Calculations on a Be_Al-Zn_Al pair in wurtzite AlN [P63mc] (charge -1, spin 1/2, about Cs symmetry, nucleus: Be with 4 N at 1.80 to 1.84 Å, part of the defect, 1.81 Å from the atom with the most spin) with DD-PBE0 on HSE06 geometries yield an isotropic ⁹Be hyperfine coupling a of 4.00 MHz, an axial ⁹Be hyperfine coupling b (A∥ = a + 2b) of -0.86 MHz, a quadrupole coupling eQVzz/h of ⁹Be of 0.31 MHz and a net spin on the atom (in its Voronoi cell) of -0.006 electrons.